crystal & symmetry & case & method & remark & result \\
\hline
rhombohedral cobalt gallium germanide Co3Ga3Ge & R-3m, #166 & - & PBEsol+DMFT & - & largest persistent d-electron local moment in the paramagnet 0.267 μB; max. d-shell μ_inst 1.367 μB \\
tetragonal intermetallic CaV2Ga4 & I4/mmm, #139 & - & PBEsol+DMFT & - & largest persistent d-electron local moment in the paramagnet 0.735 μB; max. d-shell μ_inst 2.046 μB \\
L12 TiCo3 & Pm-3m & - & PBEsol+DMFT & - & largest persistent d-electron local moment in the paramagnet 0.324 μB; max. d-shell μ_inst 1.615 μB \\
rutile O2V & - & - & PBEsol+DMFT & - & largest persistent d-electron local moment in the paramagnet 0.646 μB; max. d-shell μ_inst 1.573 μB \\
orthorhombic strontium manganese nickel germanide Sr2MnNi3Ge4 & C222, #21 & - & PBEsol+DMFT & - & largest persistent d-electron local moment in the paramagnet 2.982 μB; max. d-shell μ_inst 3.282 μB \\
monoclinic Co2O7P2 & P2_1/c, #14 & (010) face, 9.7 Å thick layer & PBEsol+DMFT & not the ground state & largest persistent d-electron local moment in the paramagnet 2.939 μB; max. d-shell μ_inst 2.951 μB \\
tetragonal intermetallic WPtNi2 & I-4m2, #119 & - & PBEsol+DMFT & - & largest persistent d-electron local moment in the paramagnet 0.050 μB; max. d-shell μ_inst 1.041 μB; quasiparticle mass enhancement 1.162 \\
tetragonal intermetallic Sc3CoIn2 & P4/mmm, #123 & neutral vacancy on the In sublattice (V_In), 24 atoms/cell & PBEsol+DMFT & - & largest persistent d-electron local moment in the paramagnet 0.654 μB; max. d-shell μ_inst 1.557 μB \\
MnCoP6 & C2/m & neutral P interstitial, 32-atom cell & PBEsol+DMFT & - & largest persistent d-electron local moment in the paramagnet 2.213 μB; max. d-shell μ_inst 2.629 μB \\
orthorhombic intermetallic W4Ru3Co & Fmmm, #69 & - & PBEsol+DMFT & - & largest persistent d-electron local moment in the paramagnet 0.202 μB; max. d-shell μ_inst 1.532 μB; quasiparticle mass enhancement 1.145 \\
tetragonal intermetallic CoPt2Ni2 & I4mm, #107 & neutral vacancy on the Pt sublattice (V_Pt) (next to 4 Co, 4 Ni and 4 Pt), 25 atoms/cell & PBEsol+DMFT & - & largest persistent d-electron local moment in the paramagnet 1.487 μB; max. d-shell μ_inst 1.849 μB \\
trigonal titanium manganese sulfide TiMn2S6 & P-3m1, #164 & - & PBEsol+DMFT & - & largest persistent d-electron local moment in the paramagnet 3.161 μB; max. d-shell μ_inst 3.395 μB \\
trigonal barium manganese tungsten oxide Ba3Mn2WO9 & P-3m1, #164 & neutral Li interstitial defect (Li_i), 30 atoms/cell & PBEsol+DMFT & - & largest persistent d-electron local moment in the paramagnet 4.538 μB; max. d-shell μ_inst 4.593 μB \\
orthorhombic zirconium vanadium nitride ZrV2N4 & Cmcm, #63 & - & PBEsol+DMFT & - & largest persistent d-electron local moment in the paramagnet 0.278 μB; max. d-shell μ_inst 1.640 μB; quasiparticle mass enhancement 1.363 \\
K2NiF4-type Ca2O4Si & - & Pd-on-Ca substitution (Pd_Ca), sublattice concentration 1/10 & PBEsol+DMFT & - & largest persistent d-electron local moment in the paramagnet 1.725 μB; max. d-shell μ_inst 1.790 μB \\
Ba3MnSn2O9 & P-3m1 & Nb substituting for Sn, 1 in 4 & PBEsol+DMFT & - & largest persistent d-electron local moment in the paramagnet 3.797 μB; max. d-shell μ_inst 3.912 μB \\
Fe3Pt & R-3m & - & PBEsol+DMFT & - & largest persistent d-electron local moment in the paramagnet 2.350 μB; max. d-shell μ_inst 2.653 μB \\
cubic iron silicide Fe5Si3 & Im-3m, #229 & Mn-on-Fe substitution (Mn_Fe) (next to 8 Fe), x_Mn = 20% & PBEsol+DMFT & - & largest persistent d-electron local moment in the paramagnet 2.631 μB; max. d-shell μ_inst 2.978 μB \\
tetragonal intermetallic RuAl2 & I4/mmm, #139 & (001) face, 8.4 Å thick layer & PBEsol+DMFT & - & largest persistent d-electron local moment in the paramagnet 0.080 μB; max. d-shell μ_inst 1.372 μB; quasiparticle mass enhancement 1.089 \\
post-perovskite MgGeO3 & Cmcm & Ti substituting for Ge, 1 in 6 & PBEsol+DMFT & - & largest persistent d-electron local moment in the paramagnet 0.000 μB; max. d-shell μ_inst 1.158 μB \\
tetragonal intermetallic TiCo2Ni3Al4 & P4mm, #99 & - & PBEsol+DMFT & - & largest persistent d-electron local moment in the paramagnet 0.275 μB; max. d-shell μ_inst 1.633 μB \\
epsilon-Fe3Ge & - & (10-10) face, 8.8 Å thick layer & PBEsol+DMFT & - & largest persistent d-electron local moment in the paramagnet 2.162 μB; max. d-shell μ_inst 2.518 μB \\
triclinic intermetallic W2Mo2Co & P1, #1 & - & PBEsol+DMFT & - & largest persistent d-electron local moment in the paramagnet 0.982 μB; max. d-shell μ_inst 1.737 μB; quasiparticle mass enhancement 1.900 \\
rhombohedral rubidium chromium selenide RbCrSe2 & R3m, #160 & neutral vacancy on the Se sublattice (V_Se) (site 2 of 2), 28 atoms/cell & PBEsol+DMFT & - & largest persistent d-electron local moment in the paramagnet 3.792 μB; max. d-shell μ_inst 3.927 μB \\